| Crystal | Symmetry | Case | Functional | Mean electron mass [m_e] |
|---|---|---|---|---|
| hexagonal K5CuSe3 | P-62m, hexagonal | - | PW91 | 0.26 |
| K2NaCl3 | I4/mmm | -3% biaxial strain in the (001) plane | WC | 0.44 |